Calculated properties

DFT (r2SCAN) gives the (131) surface of orthorhombic Nb₅Ru in Cmmm, orthorhombic (remark: on (131), with the saddle 2.19 eV below the gas) a DFT-r2SCAN reaction barrier for N₂ dissociation starting from the free molecule and clean surface of 0.00 eV.

DFT (r2SCAN) gives the (010) surface of orthorhombic MnFeB₃ in Cmcm, orthorhombic (remark: on (010), next to B and Fe) a DFT-r2SCAN reaction barrier for N₂ dissociation starting from the free molecule and clean surface of 2.36 eV and an energy of dissociatively adsorbed N₂ with adjacent fragments, using the r²SCAN functional of 0.42 eV.

DFT (r2SCAN) predicts that the (010) surface of orthorhombic K₂MnP₂ in Ibam, orthorhombic (remark: on (010), next to K, Mn and P) has a DFT-r2SCAN reaction barrier for N₂ dissociation starting from the free molecule and clean surface of 2.15 eV, a r2SCAN activation energy for dissociation of adsorbed N₂ of 2.26 eV, a r2SCAN saddle-point energy for N₂ dissociation of 2.148 eV and an energy of dissociatively adsorbed N₂ with adjacent fragments, using the r²SCAN functional of 0.32 eV.

DFT (r2SCAN) predicts that the (0001) surface of hcp Y in P6₃/mmc, hexagonal (remark: on (0001), with the saddle 3.73 eV below the gas) has a DFT-r2SCAN reaction barrier for N₂ dissociation starting from the free molecule and clean surface of 0.00 eV.

DFT (r2SCAN) gives the (110) surface of cubic BaIrSi in P2₁3, cubic (remark: on (110), next to Ba, Ir and Si) a DFT-r2SCAN reaction barrier for N₂ dissociation starting from the free molecule and clean surface of 1.37 eV and an energy of dissociatively adsorbed N₂ with adjacent fragments, using the r²SCAN functional of 0.19 eV.

DFT (r2SCAN) gives the (0001) surface of trigonal Ti₄VGe₃ in P3̄1m, trigonal (remark: on (0001), with the saddle 0.99 eV below the gas) a DFT-r2SCAN reaction barrier for N₂ dissociation starting from the free molecule and clean surface of 0.00 eV.

DFT (r2SCAN) predicts that the (202̄1) surface of trigonal Sc₆In₂O in P3̄m1, trigonal (remark: on (20−21)) has a DFT-r2SCAN reaction barrier for N₂ dissociation starting from the free molecule and clean surface of 0.00 eV.

DFT (r2SCAN) predicts that the (0001) surface of hexagonal Y₂Ge in P6̄2m, hexagonal (remark: on the Y3Ge side of (0001), with the saddle 1.86 eV below the gas) has a DFT-r2SCAN reaction barrier for N₂ dissociation starting from the free molecule and clean surface of 0.00 eV.

the study of a molecule's splitting in DFT (r²SCAN, on a path from the gas that only a learned potential relaxed) predicts that the (310) surface of La4Pb3 in I-43d (remark: on the LaPb2 side of (310)) has a DFT-r2SCAN reaction barrier for N₂ dissociation starting from the free molecule and clean surface of 0.00 eV.

DFT (r2SCAN) gives the (410) surface of YPd4Si2 in Pnma (remark: on (410), next to Pd, Si and Y) a DFT-r2SCAN reaction barrier for N₂ dissociation starting from the free molecule and clean surface of 1.43 eV, a r2SCAN activation energy for dissociation of adsorbed N₂ of 1.84 eV, a r2SCAN saddle-point energy for N₂ dissociation of 1.427 eV and an energy of dissociatively adsorbed N₂ with adjacent fragments, using the r²SCAN functional of -0.59 eV.

DFT (r2SCAN) predicts that the (0001) surface of hexagonal V₂GaC in P6₃/mmc, hexagonal (remark: on the V side of (0001), with the saddle 1.32 eV below the gas) has a DFT-r2SCAN reaction barrier for N₂ dissociation starting from the free molecule and clean surface of 0.00 eV.

DFT (r2SCAN) predicts that the (001) surface of tetragonal MgTi₄N₅ in I4/m, tetragonal (remark: on (001), next to N and Ti) has a DFT-r2SCAN reaction barrier for N₂ dissociation starting from the free molecule and clean surface of 3.81 eV, a r2SCAN activation energy for dissociation of adsorbed N₂ of 4.04 eV, a r2SCAN saddle-point energy for N₂ dissociation of 3.807 eV and an energy of dissociatively adsorbed N₂ with adjacent fragments, using the r²SCAN functional of 2.55 eV.

DFT (r2SCAN) gives the (010) surface of Sc5Sn in Cmcm (remark: on (010), with the saddle 4.50 eV below the gas) a DFT-r2SCAN reaction barrier for N₂ dissociation starting from the free molecule and clean surface of 0.00 eV.

DFT (r2SCAN) gives the (110) surface of VFe in Pm-3m (remark: on (110), nearest to Fe) a DFT-r2SCAN reaction barrier for N₂ dissociation starting from the free molecule and clean surface of 0.05 eV.

DFT (r2SCAN) predicts that the (010) surface of monoclinic ordered Ta₂.₅Nb₂.₅Mo in C2/m, monoclinic (remark: on (010), with the saddle 2.45 eV below the gas) has a DFT-r2SCAN reaction barrier for N₂ dissociation starting from the free molecule and clean surface of 0.00 eV.

DFT (r2SCAN) gives the (010) surface of Mn5Al in Cmmm (remark: on the Mn side of (010), with the saddle 0.17 eV below the gas) a DFT-r2SCAN reaction barrier for N₂ dissociation starting from the free molecule and clean surface of 0.00 eV.

DFT (r2SCAN) gives the (001) surface of orthorhombic Y₆In₃O in Cmc2₁, orthorhombic (remark: on the In side of (001)) a DFT-r2SCAN reaction barrier for N₂ dissociation starting from the free molecule and clean surface of 0.00 eV.